| crystal | space group | functional | remark | result |
|---|---|---|---|---|
| Sr$_{4}$SeTe$_{2}$S | #65 | DFT-HSE06 | - | maximum zone-centre vibrational frequency of the computational cell 174.7 1/cm; mixing energy relative to Sr$_{4}$SeTe$_{3}$ and Sr$_{4}$SeS$_{3}$ in the Cmmm structure 57.36 meV/atom |
| Au$_{2}$InBS$_{4}$ | #82 | GAM | - | atomic volume 21 A^3/atom |
| Mo$_{4}$ZrN$_{4}$ | #87 | DFT-r2SCAN | without LO-TO splitting | highest phonon wavenumber at q = 0 (without LO–TO splitting) 593 1/cm |
| Cd$_{2}$Zn$_{4}$SOTe$_{4}$ | #5 | SevenNet-0+D3(BJ) (machine-learned potential) | without LO-TO splitting | highest phonon wavenumber at q = 0 (without LO–TO splitting) 316 1/cm |